DFT results

We ran MACE-MPA-0 (machine-learned potential) on YSi2TaS8 [I-4m2] and found that its elastic modulus C44 is 38.03 GPa, its Poisson's ratio ν_H in the Hill approximation is 0.325, its polycrystalline longitudinal sound velocity is 5.443 km s⁻¹, its transverse sound velocity v_t of the polycrystalline aggregate is 2.772 km s⁻¹ and its Θ_D (elastic) is 330.5 K. When HfScP2 [#141] is calculated with PET-OMAD-S (machine-learned potential), the elastic modulus C44 is 42.42 GPa, the Poisson's ratio ν_H in the Hill approximation is 0.266, the polycrystalline longitudinal sound velocity is 5.767 km s⁻¹, the transverse sound velocity v_t of the polycrystalline aggregate is 3.256 km s⁻¹ and the Θ_D (elastic) is 414.5 K. When Ni3Ta8C [#89] is calculated with MACE-MPA-0 (machine-learned potential), the elastic modulus C44 is 69.53 GPa, the Poisson's ratio ν_H in the Hill approximation is 0.373, the polycrystalline longitudinal sound velocity is 4.650 km s⁻¹, the transverse sound velocity v_t of the polycrystalline aggregate is 2.094 km s⁻¹ and the Θ_D (elastic) is 284.6 K. When CaMg2Pt2 [I4/mmm] is calculated with MACE-MPA-0 (machine-learned potential), the elastic modulus C44 is 22.75 GPa, the Poisson's ratio ν_H in the Hill approximation is 0.340, the polycrystalline longitudinal sound velocity is 3.802 km s⁻¹, the transverse sound velocity v_t of the polycrystalline aggregate is 1.873 km s⁻¹ and the Θ_D (elastic) is 227.5 K. We ran DFT-PBEsol on GaCdRhIr [#216] and found that its elastic modulus C44 is 71.91 GPa, its Poisson's ratio ν_H in the Hill approximation is 0.360, its polycrystalline longitudinal sound velocity is 4.641 km s⁻¹, its transverse sound velocity v_t of the polycrystalline aggregate is 2.171 km s⁻¹ and its Θ_D (elastic) is 296.5 K. When RhRbO2 [#166] is calculated with PET-MAD-S 1.6+D3(BJ) (machine-learned potential), the elastic modulus C44 is 61.98 GPa, the Poisson's ratio ν_H in the Hill approximation is 0.271, the polycrystalline longitudinal sound velocity is 5.774 km s⁻¹, the transverse sound velocity v_t of the polycrystalline aggregate is 3.238 km s⁻¹ and the Θ_D (elastic) is 452.8 K. When Ni6HfGe [#187] is calculated with MACE-MPA-0 (machine-learned potential), the elastic modulus C44 is 41.85 GPa, the Poisson's ratio ν_H in the Hill approximation is 0.355, the polycrystalline longitudinal sound velocity is 4.875 km s⁻¹, the transverse sound velocity v_t of the polycrystalline aggregate is 2.310 km s⁻¹ and the Θ_D (elastic) is 336.0 K. When chalcopyrite CuBS2 is calculated with DFT-PBEsol, the elastic modulus C44 is 84.31 GPa, the maximum phonon frequency at Γ (simulation cell) is 658.1 cm^-1, the Poisson's ratio ν_H in the Hill approximation is 0.275, the polycrystalline longitudinal sound velocity is 7.215 km s⁻¹, the transverse sound velocity v_t of the polycrystalline aggregate is 4.018 km s⁻¹ and the Θ_D (elastic) is 555.6 K. We ran DFT-PBEsol on In2CuAuO4 [#187] and found that its elastic modulus C44 is 16.96 GPa, its Poisson's ratio ν_H in the Hill approximation is 0.379, its polycrystalline longitudinal sound velocity is 4.751 km s⁻¹, its transverse sound velocity v_t of the polycrystalline aggregate is 2.095 km s⁻¹ and its Θ_D (elastic) is 290.9 K. When GaCo4Ti [#216] is calculated with DFT-PBEsol, the elastic modulus C44 is 85.19 GPa, the highest spin moment of any atom is 0.551 Bohr magnetons, the Poisson's ratio ν_H in the Hill approximation is 0.312, the polycrystalline longitudinal sound velocity is 5.770 km s⁻¹, the transverse sound velocity v_t of the polycrystalline aggregate is 3.013 km s⁻¹ and the Θ_D (elastic) is 443.6 K. We ran MACE-MPA-0 (machine-learned potential) on AlNiPdHf [#186] and found that its elastic modulus C44 is 50.74 GPa, its Poisson's ratio ν_H in the Hill approximation is 0.336, its polycrystalline longitudinal sound velocity is 4.871 km s⁻¹, its transverse sound velocity v_t of the polycrystalline aggregate is 2.420 km s⁻¹ and its Θ_D (elastic) is 322.1 K. We ran PET-OMat-S (machine-learned potential) on NiV3Hf2 [#166] and found that its elastic modulus C44 is 68.29 GPa, its Poisson's ratio ν_H in the Hill approximation is 0.327, its polycrystalline longitudinal sound velocity is 4.655 km s⁻¹, its transverse sound velocity v_t of the polycrystalline aggregate is 2.361 km s⁻¹ and its Θ_D (elastic) is 314.4 K. When Ga3As2Sb [P3m1] is calculated with PET-OMAD-S (machine-learned potential), the elastic modulus C44 is 30.43 GPa, the Poisson's ratio ν_H in the Hill approximation is 0.249, the Vickers hardness (empirical model) is 5.135 GPa, the polycrystalline longitudinal sound velocity is 4.336 km s⁻¹, the transverse sound velocity v_t of the polycrystalline aggregate is 2.507 km s⁻¹ and the Θ_D (elastic) is 284.9 K. When CuAlBaAs2 [#119] is calculated with PET-OMAD-S (machine-learned potential), the elastic modulus C44 is 20.60 GPa, the Poisson's ratio ν_H in the Hill approximation is 0.301, the polycrystalline longitudinal sound velocity is 4.013 km s⁻¹, the transverse sound velocity v_t of the polycrystalline aggregate is 2.141 km s⁻¹ and the Θ_D (elastic) is 256.3 K. When Ca2NaPO [#123] is calculated with MACE-MPA-0+D3(BJ) (machine-learned potential), the elastic modulus C44 is 34.40 GPa, the Poisson's ratio ν_H in the Hill approximation is 0.222, the polycrystalline longitudinal sound velocity is 6.767 km s⁻¹, the transverse sound velocity v_t of the polycrystalline aggregate is 4.046 km s⁻¹ and the Θ_D (elastic) is 503.2 K. When Al3PdZr2 [#166] is calculated with EAM (force field) (remark: doubtful: it relaxed to a cell whose proportions differ from the given one's by over 8%), the elastic modulus C44 is 32.94 GPa, the Poisson's ratio ν_H in the Hill approximation is 0.375, the polycrystalline longitudinal sound velocity is 5.461 km s⁻¹, the transverse sound velocity v_t of the polycrystalline aggregate is 2.439 km s⁻¹ and the Θ_D (elastic) is 310.7 K. We ran DFT (LDA) on Zn2Si [#225] and found that its elastic modulus C44 is 29.66 GPa, its Poisson's ratio ν_H in the Hill approximation is 0.380, its polycrystalline longitudinal sound velocity is 4.672 km s⁻¹, its transverse sound velocity v_t of the polycrystalline aggregate is 2.053 km s⁻¹ and its Θ_D (elastic) is 274.1 K. We ran DFT-PBEsol on Ga5PAsSb3 [#160] and found that its elastic modulus C44 is 31.15 GPa, its Poisson's ratio ν_H in the Hill approximation is 0.259, its Vickers hardness (empirical model) is 5.072 GPa, its polycrystalline longitudinal sound velocity is 4.408 km s⁻¹, its transverse sound velocity v_t of the polycrystalline aggregate is 2.514 km s⁻¹ and its Θ_D (elastic) is 282.2 K. We ran DFT-PBEsol on NaCaAlH6 [F-43m] and found that its elastic modulus C44 is 31.00 GPa, its Poisson's ratio ν_H in the Hill approximation is 0.207, its polycrystalline longitudinal sound velocity is 6.646 km s⁻¹, its transverse sound velocity v_t of the polycrystalline aggregate is 4.041 km s⁻¹ and its Θ_D (elastic) is 620.8 K. When Cd5S2Se2Te [#160] is calculated with PET-OMat-S+D3(BJ) (machine-learned potential), the elastic modulus C44 is 11.03 GPa, the Poisson's ratio ν_H in the Hill approximation is 0.375, the polycrystalline longitudinal sound velocity is 3.579 km s⁻¹, the transverse sound velocity v_t of the polycrystalline aggregate is 1.602 km s⁻¹ and the Θ_D (elastic) is 176.5 K. We ran PET-OMAD-S (machine-learned potential) on ZnCa4 [#139] and found that its elastic modulus C44 is 16.18 GPa, its Poisson's ratio ν_H in the Hill approximation is 0.243, its polycrystalline longitudinal sound velocity is 4.228 km s⁻¹, its transverse sound velocity v_t of the polycrystalline aggregate is 2.464 km s⁻¹ and its Θ_D (elastic) is 252.3 K. We ran MACE-MPA-0 (machine-learned potential) on Ag4ScMg3 [#123] and found that its elastic modulus C44 is 40.17 GPa, its Poisson's ratio ν_H in the Hill approximation is 0.310, its polycrystalline longitudinal sound velocity is 3.961 km s⁻¹, its transverse sound velocity v_t of the polycrystalline aggregate is 2.078 km s⁻¹ and its Θ_D (elastic) is 258.7 K. When Zn2CaSrSi2 [#164] is calculated with MACE-MPA-0 (machine-learned potential), the elastic modulus C44 is 31.64 GPa, the Poisson's ratio ν_H in the Hill approximation is 0.212, the polycrystalline longitudinal sound velocity is 4.765 km s⁻¹, the transverse sound velocity v_t of the polycrystalline aggregate is 2.881 km s⁻¹ and the Θ_D (elastic) is 335.2 K. We ran Stillinger-Weber (force field) on Hg4SSeTe2 [#156] and found that its elastic modulus C44 is 15.23 GPa, its Poisson's ratio ν_H in the Hill approximation is 0.350, its polycrystalline longitudinal sound velocity is 2.946 km s⁻¹, its transverse sound velocity v_t of the polycrystalline aggregate is 1.416 km s⁻¹ and its Θ_D (elastic) is 152.6 K. We ran DFT-HSE06 on HfAuCuZn [F-43m] and found that its elastic modulus C44 is 58.85 GPa and its Poisson's ratio ν_H in the Hill approximation is 0.391. When Be2CdZn2S5 [R3m] is calculated with SevenNet-l3i5 (machine-learned potential), the elastic modulus C44 is 26.35 GPa, the Poisson's ratio ν_H in the Hill approximation is 0.319, the polycrystalline longitudinal sound velocity is 5.549 km s⁻¹, the transverse sound velocity v_t of the polycrystalline aggregate is 2.862 km s⁻¹ and the Θ_D (elastic) is 358.4 K. We ran DFT-PBEsol on PtNiBr6 [#148] (remark: not the ground state) and found that its elastic modulus C44 is 27.74 GPa, its highest spin moment of any atom is 1.172 Bohr magnetons, its Poisson's ratio ν_H in the Hill approximation is 0.268, its polycrystalline longitudinal sound velocity is 3.179 km s⁻¹, its transverse sound velocity v_t of the polycrystalline aggregate is 1.791 km s⁻¹ and its Θ_D (elastic) is 206.7 K. When InCuTi [#194] is calculated with MACE-MPA-0 (machine-learned potential), the elastic modulus C44 is 45.29 GPa, the Poisson's ratio ν_H in the Hill approximation is 0.285, the polycrystalline longitudinal sound velocity is 4.680 km s⁻¹, the transverse sound velocity v_t of the polycrystalline aggregate is 2.568 km s⁻¹ and the Θ_D (elastic) is 332.9 K. When chalcopyrite TlCuSe2 is calculated with DFT-PBEsol, the elastic modulus C44 is 27.37 GPa, the maximum phonon frequency at Γ (simulation cell) is 203.2 cm^-1, the Poisson's ratio ν_H in the Hill approximation is 0.349, the polycrystalline longitudinal sound velocity is 3.408 km s⁻¹, the transverse sound velocity v_t of the polycrystalline aggregate is 1.641 km s⁻¹ and the Θ_D (elastic) is 187.4 K. When VMo3Ru4 [P-6m2] is calculated with MACE-MPA-0 (machine-learned potential), the elastic modulus C44 is 46.04 GPa, the Poisson's ratio ν_H in the Hill approximation is 0.382, the polycrystalline longitudinal sound velocity is 5.666 km s⁻¹, the transverse sound velocity v_t of the polycrystalline aggregate is 2.476 km s⁻¹ and the Θ_D (elastic) is 340.9 K. When ZnRu3V2 [#123] is calculated with PET-MAD-S 1.6 (machine-learned potential), the elastic modulus C44 is 77.93 GPa, the Poisson's ratio ν_H in the Hill approximation is 0.300, the polycrystalline longitudinal sound velocity is 5.664 km s⁻¹, the transverse sound velocity v_t of the polycrystalline aggregate is 3.027 km s⁻¹ and the Θ_D (elastic) is 423.1 K. When Cd2Mg2ZnSe5 [R3m] is calculated with PET-MAD-S 1.6 (machine-learned potential), the elastic modulus C44 is 16.17 GPa, the Poisson's ratio ν_H in the Hill approximation is 0.334, the polycrystalline longitudinal sound velocity is 4.030 km s⁻¹, the transverse sound velocity v_t of the polycrystalline aggregate is 2.012 km s⁻¹ and the Θ_D (elastic) is 225.1 K.